Simulation summary

Task: estimate the r2SCAN+rVV10 result for the band of the symmetric N-H stretch of weakly hydrogen-bonded NH2 bonded to Ga (2 modes per cell) at the reacting site before the step N-H* + SiMe3(NMe2) → N-SiMe3* + HNMe2 on GaN(101̄0) fully covered with Ga–NH₂ and N–H groups (one adsorbate per top-layer Ga or N) (1.0 nm² cell).
Answer: mean internuclear distance r of the bonds taking part in the stretch 1.020 Å, longitudinal Cartesian force constant between the bonded atoms 39.2 eV/Å² and H···N hydrogen bond distance 2.25 Å

Task: estimate the r2SCAN on r2SCAN+rVV10 geometries result for a freestanding (011)-oriented Hf₀.₅Zr₀.₅O₂ thin film 8 cation layers thick, cut from the ferroelectric orthorhombic Pca2_1 phase (polar axis c, Hf and Zr in alternate planes, bare) (remark: not checked against measurements).
Answer: energy of the parent bulk crystal relative to the bulk monoclinic (P21/c) phase 54.6 meV per cation

Q: What does HSE06 on r2SCAN+rVV10 geometries give for (Ga, Gd)-codoped w-AlN with Ga on 8.33% and Gd on 8.33% of cation sites (stress-free, one quasi-random Al40Ga4Gd4N48 cell) (remark: this method missed its lab check; 4f levels left out)?
A: The calculated bandgap energy (counting any defect levels) is 4.53 eV.

Task: estimate the r2SCAN on r2SCAN+rVV10 geometries result for a surface Ge atom (bonded to 3 Ge, and to C of the adsorbate; 0.3 Å below the adsorbate-free surface's top heavy atom; Ge-Ge 2.47 to 2.57 Å, Ge-adsorbate C 1.99 Å) beside the adsorbed product of the step ZnEt* → Zn* + Et* (earlier: ZnEt2 dissociates at its bond to Et) on bare Ge(100), with buckled dimers (p(2×2)) (coverage 0.78 per nm²) (remark: the product may have lower forms).
Answer: Bader atomic charge q(Ge) in the electronic ground state 0.36 e and Bader charge on core-ionised Ge, counting the hole's positive charge 0.07 e

Q: What does r2SCAN+rVV10 give for a single Fe adatom at a close-packed step of fcc Co(100)?
A: The energy at the lower step edge relative to the terrace is -0.748 eV.

Task: estimate the PBEsol ΔSCF on r2SCAN+rVV10 geometries result for a C atom (in C4H12NO3Si; bonded to H, N, O and C) of the adsorbed product of the step O-SiH2(NEt2)* + O3 → O-SiH2(NEtCHMe-OOOH)* (earlier: SiH2(NEt2)2 binds at O-H and loses NEt2 as HNEt2) on (101) surface of α-cristobalite SiO₂ with a single-silanol density of 4.9 nm⁻² (coverage 0.61 per nm²) (remark: not checked against measurements; the product may have lower forms).
Answer: core-level C 1s binding-energy shift relative to C bonded to 2 H, N and C in gaseous SiH2(NEt2)2 1.82 eV

Q: What does r2SCAN ΔSCF on r2SCAN+rVV10 geometries give for a surface O atom (bonded to H, and to Si of the adsorbate; donating an H bond to O; 0.2 Å above the adsorbate-free surface's top heavy atom) beside reacted SiHMe3 (split into C3H10OSi (with OH from the slab, with no bond to the surface) and H (on Si)) on Si0.5Ge0.5(100), with OH on each dimer's Si and H on its Ge, on alternate sides of the row (coverage 0.82 per nm²) (remark: its lab check passed, but had no case like this; one random arrangement of the alloy; other products may be lower)?
A: The E_B(O 1s) (adsorbate-free surface E_vac = 0, calibrated to one experimental line) is 535.95 eV.

Task: estimate the r²SCAN result for the (As_{Si} + P_{C}) complex in 4H-carborundum (on the hexagonal site of C and the quasi-cubic site of Si, net spin 0 μB at charge +2 and 1 μB at charge +1, in a metastable form at charge +2) (remark: the same atoms are lower as another defect; one charge is never the lowest (negative U); the pair isn't bound at some charges).
Answer: generalised configuration coordinate offset ΔQ between the +2 and +1 charge states 2.18 amu^½ Å and maximum ionic displacement between the +2 and +1 charge states 0.22 Å

Q: What does r2SCAN+rVV10 give for initially clean Rh(100) after adsorption of 7.0 Cl atoms per nm² (1.15 nm² cell) (remark: from a provisional projection; its electronic state is in doubt; r2SCAN+rVV10's magnetism here may be an artefact)?
A: The mean Cl-Rh ICOHP for added Cl bonded to 4 Rh is -1.41 eV and the mean ICOBI per Cl–Rh bond, added Cl with 4 Rh neighbours is 0.19.

Task: estimate the RPBE result for diffusion of the pair of substitutional S and a vacancy on Sc sites along the Σ5 (310)[001] symmetric tilt grain boundary in L12 Al3Sc (remark: not checked against measurements; a path might leave an antisite behind; may depend on the cell's width; a lower path may exist).
Answer: minimum migration barrier over directions, relative to the bulk value -0.58 eV and migration barrier in the easiest direction minus the bulk's, plus the segregation energy -2.13 eV

Task: estimate the r²SCAN result for an O atom (bonded to 1 In and 2 Ga; 3.62 Å from the defect) at an O vacancy (charge +2; the missing O was bonded to 1 In, 1 Ga and 1 Zn; nearest metals Zn at 2.4 Å, Ga at 2.8 Å, In at 2.9 Å, Ga at 3.1 Å and Ga at 3.2 Å) in amorphous In-Ga-Zn oxide (In:Ga:Zn = 1:2:1) (remark: such values missed their lab check; a learned potential made the glass).
Answer: ¹⁷O quadrupolar coupling constant C_Q 5.11 MHz and asymmetry parameter η of the electric field gradient tensor 0.57

Q: What does HSE06 + one-dimensional multiphonon theory give for Cr on Ti's site in tetragonal SrTiO3 in I4/mcm (net spin 2 μB at charge 0 and 3 μB at charge -1) (remark: the carrier changes its orbital on the way; depends on the cell's size; may include a distortion of the host itself; such values missed their lab check badly, and real capture can be far faster)?
A: The σ_n(T = 300 K) for direct multiphonon capture of an electron at a defect of charge 0 is 2.5e-17 cm², the σ_n(T = 150 K) for direct multiphonon capture of an electron at a defect of charge 0 is 1.7e-17 cm², the σ_n(T = 450 K) for direct multiphonon capture of an electron at a defect of charge 0 is 4.2e-17 cm², the electron capture coefficient C_n at 300 K by direct multiphonon capture, initial charge state 0 is 2.9e-10 cm³/s and the activation energy of the electron capture cross-section near 300 K, charge state 0 is 0.03 eV.

Q: What does HSE06-D3//r2SCAN+rVV10 give for the CH₄/β-Si₃N₄(101̄0) adsorption system with site densities of 4.5 per nm² for NH₂ and 4.5 per nm² for NH (coverage 0.76 per nm², intact) (remark: not checked against measurements)?
A: The E_ads (negative for stable adsorption) is -0.23 eV.

Task: estimate the LAK on r2SCAN geometries result for an O atom (bonded to 3 In; 3.66 Å from the defect) at an O vacancy with one H 2.7 Å away (charge -1; as H on metal; the missing O was bonded to 1 In, 1 Ga and 1 Zn; the metals nearest to the vacant site are Zn at 1.8 Å, In at 1.8 Å, In at 2.8 Å, In at 2.9 Å and Ga at 3.1 Å) in amorphous indium gallium zinc oxide with an atomic ratio of In:Ga:Zn = 4:2:3 (remark: such values missed their lab check; a learned potential made the glass; metals trap two of the electrons, and in HSE06 such forms are almost never as stable as charge +1; the sign means little, as η is near 1).
Answer: ¹⁷O quadrupolar coupling constant C_Q -3.85 MHz

Task: estimate the PBEsol + Landauer transport result for Sc at the Σ13 (510) symmetric tilt boundary with a [001] tilt axis in bcc molybdenum (substituting for Mo, 1.32 solute atoms per nm²) (remark: the same calculation in r2SCAN missed its lab check on pure metals' clean boundaries; may not be converged).
Answer: excess specific resistance relative to the clean boundary 0.125 fΩ m², resistance–area product (RA) 0.685 fΩ m², R̄ 46.6 % and G/A (Landauer) 0.6797 ×10¹⁵ S/m²

Q: What does r²SCAN give for rutile GeO₂ (P42/mnm) doped with Zr on 2.08% of the Ge sites (7.5×10²⁰ cm⁻³) (periodic array of neutral dopants, at the undoped r2SCAN lattice, no spin-orbit coupling) (remark: not checked against measurements)?
A: The calculated band gap of the pristine host is 2.453 eV and the calculated gap between occupied and unoccupied bands of the doped supercell at the sampled k-points is 2.570 eV.